First-principles data

Compound & Symmetry & Functional & Remark & Transverse optical phonon frequency at the Γ point [cm^-1] \\
\hline
tetragonal BiOCl & P4/nmm & RPBE & it relaxed far from the starting structure; the highest polar mode's & 477 \\
α-KHF2 & I4/mcm & HSE06 & the highest polar mode's & 1383 \\